{"formula": "oxygen interstitial (O_i) in a-In-Ga-Zn-O with In:Ga:Zn = 5:1:6", "xc": "HISS", "remark": "a learned potential made the glass; not checked against measurements, and a related check on crystals missed", "σ of ε(0/-2) over sites [eV]": 0.17, "standard deviation across defect sites of the 0/-2 thermodynamic transition level measured from the valence band edge [eV]": 0.16}
{"formula": "interstitial O in non-crystalline Ga-Zn oxide of metal ratio Ga:Zn = 5:1", "xc": "HSE06 (relaxed in HSE06)", "remark": "a learned potential made the glass; not checked against measurements, and a related check on crystals missed", "σ of ε(0/-2) over sites [eV]": 0.17, "σ of ε(0/-1) over sites [eV]": 0.34, "σ of ε(-1/-2) over sites [eV]": 0.18, "standard deviation across defect sites of the 0/-2 thermodynamic transition level measured from the valence band edge [eV]": 0.17, "standard deviation across defect sites of the 0/-1 thermodynamic transition level measured from the valence band edge [eV]": 0.34, "standard deviation across defect sites of the -1/-2 thermodynamic transition level measured from the valence band edge [eV]": 0.19}